hybrid DFT (HSE06) gives KNa2Ag3P2 (R-3m, No. 166) a computed band gap of 1.14 eV.
hybrid DFT (HSE06) gives MgAu2F12 (P-4m2, No. 115) a computed band gap of 3.53 eV.
hybrid DFT (HSE06) predicts that Li5Cd2O4 (P2/c) has a computed band gap of 1.94 eV.
Experimentally, NiAs2 (Pnnm) has a band gap of 0.05 eV (β, rammelsbergite, marcasite type, ceramic, approximate thermal gap from 400-500 K data, sintered sample, resistivity versus temperature). DFT (r2SCAN) predicts that marcasite-type nickel diarsenide has a computed band gap of 0.00 eV.
DFT (r2SCAN) gives Ir4GaGe3 (Pm, No. 6) a computed band gap of 0.00 eV.
an optimally tuned hybrid with spin-orbit coupling predicts that SnSbTe2Cl (R3m, No. 160) has a computed band gap of 0.66 eV.
hybrid DFT (HSE06) predicts that BiSbTeS2 (R-3m, No. 166) has a computed band gap of 1.14 eV.
hybrid DFT (HSE06) predicts that NaHgVO4 (Cmcm, No. 63) has a computed band gap of 3.84 eV.